DFT results

When Hf2TiSiO8 (Cmm2) is calculated with GGA-PBEsol (remark: doubtful), the CBM effective mass is 1.37 m_e. When tetragonal CaTiO3 (I4/mcm) (-0.75% uniaxial strain along [001]) is calculated with SCAN (remark: doubtful), the CBM effective mass is 0.86 m_e.